DFT results

Y$_{2}$TaS$_{5}$ (space group P$\bar{1}$, #2); r²SCAN+rVV10; E$_{form}$: -1.9 eV per atom
Ga$_{2}$IrO$_{5}$ (space group C2/c, #15); DFT (r2SCAN); V/N: 10 Å³/atom
Cr$_{2}$Pt$_{4}$Si (space group I4/mmm, #139); DFT (r2SCAN); shear modulus: 85 GPa; E-modulus: 224 GPa
ordered V$_{3}$Sb$_{0.5}$P$_{0.5}$ (space group P4$_{2}$22, #93); DFT (r2SCAN); V/N: 14 Å³/atom
Mo$_{3}$O$_{5}$ (space group P2$_{1}$/c, #14); r²SCAN+U; magnetisation μ$_{0M}$: 0.25 T; unsigned degree of spin polarisation at E$_{F}$: 95 %; magnetic energy difference ΔE = E$_{other}$ − E$_{FM}$ (lowest-energy other order): -229 meV per magnetic atom
SrReO3 (space group Cmc21); DFT (r2SCAN); E$_{form}$: -2.3 eV per atom
TiNb4Te2Se6 (space group P63/mmc); DFT (r2SCAN) (remark: the magnetic order is undecided); maximum magnetic moment on an individual atom: 0.79 μB; magnetisation μ$_{0M}$: 0.00 T; unsigned degree of spin polarisation at E$_{F}$: 0.00 %
Ba$_{2}$CaC$_{6}$O$_{6}$N$_{6}$ (space group R$\bar{3}$, #148); DFT (r2SCAN); bulk modulus B: 59 GPa
TeS$_{2}$ (space group Ama2, #40), light: 520, lifetime: 1, gap: HSE06, bands: semilocal, shift: -0.32; AMSET (on r²SCAN's bands) (remark: with an input set by hand); electron mobility (μ$_{e}$) of the cell's absorber: 16.7 cm²/Vs; μ$_{p}$ in the cell: 2.5 cm²/Vs
AlPO$_{4}$ (space group P$\bar{4}$3m, #215); DFT (r2SCAN); net magnetic moment μ: 0.0 μB/atom
Cu2Ti2O5 (space group P-1); DFT (r2SCAN); V/N: 16 Å³/atom
ordered Ta$_{0.5}$Nb$_{0.5}$Sb (space group C2/m, #12); r²SCAN+rVV10; V/N: 21 Å³/atom
SiTe$_{3}$ (space group P2$_{1}$/c, #14); r²SCAN+rVV10; V/N: 33 Å³/atom
MnFe$_{2}$O$_{4}$(001) slab (space group P4$_{1}$22, #91); r²SCAN+U; IP: 5.3 eV
SrScF$_{5}$ (space group P$\bar{1}$, #2); DFT (r2SCAN); mass per unit volume: 3.90 g/cm³; cohesive energy per atom: 5.67 eV per atom
RbTlGe2Te3 (space group P213); r²SCANh; calculated minimum direct energy gap: 2.01 eV; calculated energy gap including spin-orbit interaction: 1.61 eV; mass per unit volume: 5.20 g/cm³; formation energy with respect to competing phases: 118 meV/atom
NiGa3O3 (space group P1); DFT (r2SCAN); mass per unit volume: 6.90 g/cm³; formation energy with respect to competing phases: 50 meV/atom; cohesive energy per atom: 4.65 eV per atom; Fermi-level density of states: 0.13 per eV per atom
NbO(PO$_{4}$) (space group P$\bar{4}$m2, #115), (102) facet; DFT (r2SCAN) (remark: may be polar); γ$_{surf}$: 1.3 J m⁻²
FePtCr2RhTe4 (space group P3m1); DFT (r2SCAN); calculated electronic band gap: 0.0 eV
LiSrCuO2 (space group I4/mmm); DFT (r2SCAN); V/N: 14 Å³/atom
Li4O(O2) (space group Pm); DFT (r2SCAN); E$_{form}$: -1.7 eV per atom
CaCu3O4 (space group Pm-3n); r²SCAN+U; bulk modulus B: 166 GPa
CoAl$_{2}$ (space group Pnma, #62); the RPA on formation and cohesion (on r²SCAN's orbitals); cohesive energy in the random-phase approximation: 3.92 eV per atom
V$_{2}$BeP(100) slab (space group P2$_{1}$/m, #11); DFT (r2SCAN); γ$_{surf}$: 2.4 J m⁻²
HfPtGe (space group Pnma, #62); DFT (r2SCAN); mass per unit volume: 14.71 g/cm³; formation energy with respect to competing phases: 108 meV/atom; cohesive energy per atom: 6.27 eV per atom; Fermi-level density of states: 0.05 per eV per atom
Y$_{2}$NiSiO$_{6}$ (space group Pna2$_{1}$, #33); r²SCAN+U; net magnetic moment μ: 0.0 μB/atom
La$_{2}$Cr$_{2}$B$_{3}$ (space group Cmm2, #35); DFT (r2SCAN); maximum magnetic moment on an individual atom: 2.17 μB; magnetisation μ$_{0M}$: 0.02 T; unsigned degree of spin polarisation at E$_{F}$: 1 %; magnetic energy difference ΔE = E$_{other}$ − E$_{FM}$ (lowest-energy other order): -197 meV per magnetic atom
GaGe$_{14}$As (space group F$\bar{4}$3m, #216); DFT (r2SCAN); mass per unit volume: 5.24 g/cm³; formation energy with respect to competing phases: 61 meV/atom; cohesive energy per atom: 3.75 eV per atom; Fermi-level density of states: 0.06 per eV per atom
SnNbO3F (space group Pna21); hybrid DFT (HSE06); calculated minimum direct energy gap: 3.46 eV; mass per unit volume: 5.27 g/cm³; formation energy with respect to competing phases: 20 meV/atom
ZnFeVO$_{5}$ (space group C2/c, #15); r²SCAN+U; maximum magnetic moment on an individual atom: 3.96 μB; magnetisation μ$_{0M}$: 0.00 T; magnetic energy difference ΔE = E$_{other}$ − E$_{FM}$ (lowest-energy other order): -94 meV per magnetic atom
LaSbO3 (space group Pnma); hybrid DFT (HSE06); calculated minimum direct energy gap: 2.04 eV; mass per unit volume: 6.15 g/cm³; formation energy with respect to competing phases: 186 meV/atom
CuFeO(AsO$_{4}$) (space group Pnma, #62); DFT (r2SCAN); maximum magnetic moment on an individual atom: 3.69 μB; magnetisation μ$_{0M}$: 0.00 T; magnetic energy difference ΔE = E$_{other}$ − E$_{FM}$ (lowest-energy other order): -93 meV per magnetic atom